formula  symmetry  functional  result
KPdS<sub>4</sub>U<sub>2</sub>  Cmcm  r²SCAN  minimum Pd–S interatomic distance 2.44 Å; minimum U–S interatomic distance 2.73 Å; minimum K–S interatomic distance 3.10 Å
InPo  P6<sub>3</sub>/mmc  r²SCAN+rVV10  nearest-neighbour spacing d(In–In) 2.78 Å; minimum In–Po interatomic distance 2.93 Å
KBeUS4  P21/m  r²SCAN  minimum Be–S interatomic distance 2.08 Å; minimum U–S interatomic distance 2.57 Å; minimum K–S interatomic distance 3.13 Å
HgS<sub>4</sub>SnSr  Ama2  r²SCAN+rVV10  minimum Sn–S interatomic distance 2.35 Å; minimum Hg–S interatomic distance 2.44 Å; minimum Sr–S interatomic distance 3.06 Å
Cu<sub>3</sub>Pt<sub>2</sub>  R-3m  r²SCAN  nearest-neighbour spacing d(Cu–Cu) 2.49 Å; minimum Pt–Cu interatomic distance 2.65 Å
F<sub>12</sub>HgMg<sub>3</sub>Rb<sub>2</sub>  R-3m  r²SCAN  minimum Mg–F interatomic distance 1.93 Å; minimum Hg–F interatomic distance 2.09 Å; minimum Rb–F interatomic distance 3.01 Å
AuSn<sub>2</sub>Sr<sub>2</sub>Zn  P-6m2  r²SCAN  minimum Au–Sn interatomic distance 2.67 Å; minimum Zn–Sn interatomic distance 2.67 Å; minimum Sr–Au interatomic distance 3.52 Å
GaIn<sub>2</sub>Mg<sub>3</sub>  Cmmm  r²SCAN  minimum Mg–Ga interatomic distance 2.97 Å; minimum Mg–In interatomic distance 3.02 Å; nearest-neighbour spacing d(In–In) 3.15 Å
Rb2CuMnI6  Cm  r²SCAN+U+rVV10  minimum Cu–I interatomic distance 2.53 Å; minimum Mn–I interatomic distance 2.71 Å; minimum Rb–I interatomic distance 3.64 Å
Ag2HfS3  C2/m  r²SCAN  minimum Hf–S interatomic distance 2.54 Å; minimum Ag–S interatomic distance 2.63 Å
C<sub>10</sub>H<sub>24</sub>AlN<sub>3</sub>  P-1  r²SCAN+rVV10  minimum H–C interatomic distance 1.09 Å; minimum N–C interatomic distance 1.43 Å; minimum Al–C interatomic distance 1.99 Å
MnS<sub>6</sub>Ti<sub>2</sub>  C2/m  r²SCAN+rVV10  minimum Mn–S interatomic distance 2.35 Å; minimum Ti–S interatomic distance 2.41 Å
CeSe4Cl6  P-1  r²SCAN+rVV10  nearest-neighbour spacing d(Se–Se) 2.31 Å; minimum Ce–Cl interatomic distance 2.56 Å
FrNa<sub>2</sub>P  Pmmn  r²SCAN+rVV10  minimum Na–P interatomic distance 2.90 Å; minimum Fr–Na interatomic distance 3.78 Å
SmH2I  R-3m  r²SCAN+rVV10  minimum Sm–H interatomic distance 2.28 Å; minimum Sm–I interatomic distance 3.15 Å
GaIn<sub>6</sub>Sn<sub>2</sub>  C2/m  r²SCAN  minimum Ga–Sn interatomic distance 3.03 Å; minimum In–Sn interatomic distance 3.09 Å; nearest-neighbour spacing d(In–In) 3.13 Å
AlGa<sub>2</sub>La<sub>3</sub>O<sub>9</sub>  P-3m1  r²SCAN  minimum Al–O interatomic distance 1.88 Å; minimum Ga–O interatomic distance 1.94 Å; minimum La–O interatomic distance 2.72 Å
NaNiRuF6  C2/m  r²SCAN+U  minimum Ni–F interatomic distance 1.97 Å; minimum Ru–F interatomic distance 1.97 Å; minimum Na–F interatomic distance 2.37 Å
O<sub>2</sub>Zr  Pnma  r²SCAN  minimum Zr–O interatomic distance 2.06 Å
Al<sub>3</sub>HfIr<sub>2</sub>  Pmc2<sub>1</sub>  r²SCAN  minimum Ir–Al interatomic distance 2.52 Å; minimum Hf–Ir interatomic distance 2.73 Å
Pd<sub>3</sub>PtSb<sub>2</sub>  Cmc2<sub>1</sub>  r²SCAN  minimum Pd–Sb interatomic distance 2.61 Å; minimum Pt–Sb interatomic distance 2.63 Å
Cl<sub>6</sub>KNaPb  P-31c  r²SCAN+rVV10  minimum Pb–Cl interatomic distance 2.55 Å; minimum Na–Cl interatomic distance 2.77 Å; minimum K–Cl interatomic distance 3.09 Å
LaP<sub>6</sub>Y<sub>5</sub>  C2/m  r²SCAN  minimum Y–P interatomic distance 2.82 Å; minimum La–P interatomic distance 2.94 Å
C2H12Br4HgN2O  P21/m  r²SCAN+rVV10  minimum H–O interatomic distance 0.97 Å; minimum N–H interatomic distance 1.03 Å; minimum H–C interatomic distance 1.09 Å; minimum H–Br interatomic distance 2.42 Å; minimum Hg–Br interatomic distance 2.61 Å
S<sub>2</sub>V  R-3m  r²SCAN+rVV10  minimum V–S interatomic distance 2.36 Å
AlCo<sub>3</sub>Fe<sub>2</sub>  Cmmm  r²SCAN  minimum Fe–Co interatomic distance 2.43 Å; minimum Co–Al interatomic distance 2.46 Å
BrK<sub>5</sub>O<sub>2</sub>  Cmcm  r²SCAN+rVV10  minimum K–O interatomic distance 2.55 Å; minimum K–Br interatomic distance 3.23 Å
Pd<sub>4</sub>Pt<sub>7</sub>Sb  C2/m  r²SCAN  nearest-neighbour spacing d(Pd–Pd) 2.75 Å; nearest-neighbour spacing d(Pt–Pt) 2.75 Å; minimum Pt–Sb interatomic distance 2.80 Å
AlIrSc  Pnma  r²SCAN  minimum Ir–Al interatomic distance 2.49 Å; minimum Sc–Ir interatomic distance 2.77 Å
BaIn<sub>3</sub>Sr<sub>2</sub>  P4/mmm  r²SCAN  minimum Sr–In interatomic distance 3.50 Å; minimum Ba–In interatomic distance 3.69 Å
NbPd2Cu  I4/mmm  r²SCAN  minimum Nb–Cu interatomic distance 2.74 Å; nearest-neighbour spacing d(Pd–Pd) 2.74 Å
CuRh<sub>5</sub>Ti<sub>4</sub>  P4/mmm  r²SCAN  minimum Ti–Rh interatomic distance 2.55 Å; minimum Rh–Cu interatomic distance 2.64 Å